First-principles data

According to r²SCAN, the 12 O atoms (those within 4 Å of the defect) at interstitial H (charge -1; as H on metal; nearest metals Ga at 1.6 Å, In at 2.4 Å, In at 3.1 Å, In at 3.3 Å and Ga at 3.6 Å) in amorphous In-Ga mixed oxide with a molar In-to-Ga ratio of 3:1 (remark: not checked against measurements; a learned potential made the glass; usually not the lowest form at this charge; includes a lasting rearrangement of the glass; without the cell's charged background, about 0.2 eV higher per unit of positive charge) has an average initial-state O 1s BE shift vs. the same atoms in the defect-free cell of 0.02 eV.
At the PBEsol level, the band of the C-H stretch of CH2 bonded to C and N (the higher in wavenumber of 2 such; one mode per cell) at the reacting site before the step O-Hf(NEtMe)(OH)2* + H2O → O-Hf(OH)3* + HNEtMe (earlier: Hf(NEtMe)4 binds at O-H and loses NEtMe as HNEtMe, then H2O replaces the grafted group's NEtMe with OH, releasing HNEtMe (twice)) on (101)-oriented alpha-cristobalite SiO2 with 4.9 Q3 Si-OH surface sites per nm² (in-plane cell area of 1.6 nm²) shows an average length of the stretching bonds of 1.105 Å.
At the G0W0@ωB97X-D3(BJ)//ωB97X-D3(BJ) level, gaseous Ta(NtBu)(NEtMe)3 (name: (tert-butylimido)tris(ethylmethylamido)tantalum (TBTEMT)) (remark: not checked against measurements) shows a binding energy of occupied level 7, counted from the highest, with levels of like energy grouped of 11.4 eV, a binding energy of occupied level 8, counted from the highest, with levels of like energy grouped of 11.7 eV, a binding energy of occupied level 9, counted from the highest, with levels of like energy grouped of 12.0 eV, a binding energy of occupied level 10, counted from the highest, with levels of like energy grouped of 12.4 eV, a binding energy of occupied level 11, counted from the highest, with levels of like energy grouped of 12.7 eV and a binding energy of occupied level 12, counted from the highest, with levels of like energy grouped of 13.1 eV.
At the r²SCAN level, an N atom (bonded to 1 Al at 1.93 Å and 4 Ta at 2.16 to 2.37 Å; bonded to the added Al; 0.3 Å into the electrode from the electrode's outer plane) at Al on Ta's site (in the electrode's outer plane) in a stack of a-HfO2 between two TaN(001) contacts (4.8 extra O/nm²) (remark: one small model of the interface; the stack has a lower, rebuilt form) shows a ground-state atoms-in-molecules (AIM) charge on N of -1.90 e.
At the PBEsol ΔSCF on r2SCAN+rVV10 geometries level, a surface Hf atom (bonded to 6 O, and to F of the adsorbate; 1.5 Å below the adsorbate-free surface's top heavy atom) beside reacted SiMe3F (split into C3H9Si (on O) and F (on Hf)) on hydroxylated monoclinic HfO2(-111), with 2.3 terminal OH and 2.3 bridging OH per nm² (coverage 0.76 per nm²) (remark: its lab check passed, but had no case like this; its calibration, in a metal, may not carry over; other products may be lower; less sure for a transition metal in a compound) shows a Hf 4f7/2 core-level binding energy (CLBE, from the surface's pre-adsorption vacuum level, aligned to one measured peak) of 21.09 eV.
According to r2SCAN+rVV10, the etch step *ReBr3 + *Br → ReBr4(g) (the Re is an adatom, and takes Br from the terrace) on (0001) surface of rhenium carrying 3.8 Br per nm² on the terrace (surface area of 1.05 nm² per cell) (remark: a structure isn't fully relaxed; other bonds change too) has a ZPE(TS) − ZPE(IS) of -0.01 eV.
According to r²SCAN, Sc at the Ti position in anatase titania (I4_1/amd, #141) (net spin moment: 0 μB for charge +1, 1 μB for charge 0) (remark: the same atoms are lower as another defect; the spin is unsure; may be a broken-symmetry spin state; such energies were too low in their lab check) has a classical (Franck-Condon) emission energy for radiative electron capture at charge +1 of 1.51 eV.
According to rev-vdW-DF2//r2SCAN+rVV10, the reaction H* + H* → H2(g) (recombinative desorption) at two neighbouring top atoms (Ga-H and Ga-H) on H-covered In0.25Ga0.75N(0001) (H on three top atoms in four, 1.11 nm² cell) (remark: not checked against measurements; one random arrangement of the alloy) has an overall reaction energy, products separated of 2.03 eV, a reaction energy, final state = products on the surface before desorption of 1.90 eV and a desorption energy of the gas-phase product of 0.12 eV.
At the HSE06 level, the F–vacancy complex (F_O–Vac_O) in cubic yttrium(III) oxide (charge 0, spin 1/2, about C1 symmetry, nucleus: F with 4 Y at 2.33 to 2.58 Å, part of the defect, 2.58 Å from the atom with the most spin) (remark: in a test radical the isotropic part was over 25% off the all-electron value) shows a ¹⁹F hyperfine A-tensor eigenvalue with the smallest absolute value of 58.4 MHz, an intermediate-magnitude principal value of the ¹⁹F hyperfine tensor of 66.0 MHz, a principal value of A(¹⁹F) with the largest magnitude of 92.4 MHz and a core contribution to the ¹⁹F Fermi-contact hyperfine coupling of -6.76 MHz.
At the r2SCAN+rVV10 on rescaled r2SCAN geometries level, B trapped at a vacancy of Ta in Ta2N (P-31m) (B next to 5 Ta and 2 N, including the vacancy's formation, B taken from α-rhombohedral B, removed Ta referred to the pure element) (remark: not checked against measurements; a site further from the vacancy may bind it more) shows an energy of solution ΔE_sol (ZPE not included) of 2.73 eV.
At the r²SCAN level, the W–O complex (W_In–O_i) in indium gallium zinc oxide (InGaZnO4) (P2/m, #10) (ordered-cation cell, In site, coordination number 6 (O), d_avg = 2.19 Å, M = 0 μB (q = +3), M = 1 μB (q = +2), metastable at q = +3) (remark: one charge is never the lowest (negative U); this method missed its lab check) shows a (3+/2+) thermodynamic transition level above the valence band edge of 0.63 eV and a (3+/2+) thermodynamic transition level below the conduction band edge of 1.16 eV.
According to r²SCAN, ZrO2 (P21/c) (baddeleyite structure, axes a < b < c, β = 99°, in tension along [001], other stresses relaxed) has a dilatation at 8.1% applied strain in tension of 4.4 %.
At the TASK on r2SCAN geometries level, crystalline GaP (F-43m) containing 6.25 C_Ga impurities per hundred Ga sites (1.5×10²¹ cm⁻³) (periodic charge-neutral doping, pristine r2SCAN lattice constants, SOC not included) (remark: not checked against measurements) shows a calculated majority-spin in-gap impurity band centroid above the valence band edge of 1.64 eV, a calculated offset from the valence band maximum to the bottom of the majority-spin in-gap dopant band of 1.14 eV, a calculated highest energy of the dopant-induced gap band in the majority spin channel with respect to the VBM of 1.78 eV, an in-gap impurity band filling (majority spin) of 84 %, a C contribution to the majority-spin impurity band in the band gap of 21 % and a contribution from the neighbours of C to the impurity band in the band gap (majority spin) of 38 %.
According to TASK, Zn_Hf point defect close to the interface of amorphous HfO2 on amorphous InGa3Zn2O8 (6-coordinated site (all O) in amorphous HfO2, 0.9 Å away from interface 2) (remark: one site in one model; the glass itself may hold the carrier; involves a charge at which the stack's own anions bond to each other; the same calculation in HSE06 missed its lab check) has a 0/-2 CTL referenced to the VBM of amorphous InGa3Zn2O8 of 0.62 eV.
According to r²SCAN, the P–H complex (P_Si–H_i) in zircon-type ZrSiO4 (charge 0, Cs symmetry, local vibrational mode: the highest of 5, mainly a stretch of P-H) (remark: rough, as the stretch pulls hard on its neighbours) has a Δω_harm (H→D at the defect) of -738.0 cm⁻¹ and a harmonic isotopic frequency ratio ω_H/ωD (D substituted for the H atom of the defect) of 1.397.
According to ωB97M-V/C-PCM//B3LYP-D4, F⁻-induced Ge–Sn bond scission in the GeSn model cluster GeH2(OH)-SnH3 in water (explicit solvation by 3 extra waters, 1 molar etchant, direct channel, not via an adduct) (remark: this method missed its lab check; the change with temperature is unreliable) has a per-bond log10 TST rate (rate in s⁻¹) for 1 M etchant at T = 80 °C of -3.7.